Computed values

When Na₂AgNiF₆ in No. 14 is calculated with r²SCAN+U, the average volume per atom is 12.5 Å3/atom.